Simulation summary

MgNiCr4O8 (space group No. 216), +2.4% biaxial strain in the (111) plane by PET-OMat-S (machine-learned potential) -> energy relative to the unstrained cell 11.74 meV/atom, mean in-plane stress, positive in tension 6.907 GPa
GaAlN2 (space group No. 123), -3% uniaxial strain along [001] by HSE06@PBE -> calculated smallest direct gap 2.966 eV
Ruddlesden–Popper Ba3Sn2O7 by GGA-PBEsol -> electron effective mass 0.34 m_e
Mn3Cu3ZnAl5 (space group No. 99) by GGA-PBE (remark: doubtful: it includes the strain energy of another functional's geometry) -> formation energy -0.20 eV/atom
HfCrN2 (space group P-3m1) by SevenNet-l3i5 (machine-learned potential) -> formation energy -0.78 eV/atom
NbSi6C7 (space group No. 160) by MACE-MPA-0 (machine-learned potential) -> lowest optical phonon at the zone centre (negative if imaginary) 82.24 cm⁻¹
NiAuAg6In4 (space group No. 8), -1% biaxial strain in the (010) plane by r²SCAN -> longest distance from In to its first shell of neighbours 3.236 Å, strain normal to the (010) plane 1.054 %
Cd2ZnBr6 (space group P-3m1) by PBE+D3(BJ) -> calculated band gap 2.78 eV
Cr2HF (space group P-4m2) by r²SCAN (remark: not the ground state) -> density of states within about 0.2 eV of the Fermi level 0.870 states/eV per atom, mean Fermi velocity 1.840 10⁵ m/s, spin polarisation near the Fermi level 65.97 %, largest spin moment on one atom 3.031 μB
TiNiSi (space group F-43m), -0.8% uniaxial strain along [111] by GW (G0W0 from PBE) -> calculated smallest direct gap 2.015 eV
GeSb2Te4 (space group No. 166), -2.25% uniaxial strain along [1-100], other dimensions held by r²SCAN -> calculated band gap 0.00 eV
Pt2SSeTe2 (space group No. 6), +2% biaxial strain in the (001) plane by r²SCAN+rVV10 -> density of states within about 0.2 eV of the Fermi level 0.264 states/eV per atom, energy relative to the unstrained cell 5.159 meV/atom, mean in-plane stress, positive in tension 1.887 GPa
GeSi2 (space group C2/m), +3% uniaxial strain along [100], other dimensions held by Tersoff (force field) -> energy relative to the unstrained cell 9.541 meV/atom, uniaxial stress, positive in tension 4.813 GPa
alpha-NaAlO2 by GW (G0W0 from PBEsol) -> calculated band gap 7.37 eV
Sr2TiNbO6 (space group No. 123), +1.5% shear strain between [110] and [001] by SCAN -> density of states within about 0.2 eV of the Fermi level 0.214 states/eV per atom
PdNi7Si8 (space group No. 8) by MACE-MPA-0 (machine-learned potential) -> lowest optical phonon at the zone centre (negative if imaginary) 91.07 cm⁻¹